InN (indium(III) nitride) (F-43m, No. 216) by PBEsol -> bulk modulus B_0 135 GPa [observed: InN (wurtzite, P63mc): bulk modulus 139 GPa (from measured elastic constants)]
zincblende zinc(II) oxide, -2.4% uniaxial strain along [110] by PBEsol -> bulk modulus B_0 151 GPa [observed: unstrained ZnO (zincite, P63mc): bulk modulus 143.5 GPa (single crystal, 298 K, adiabatic)]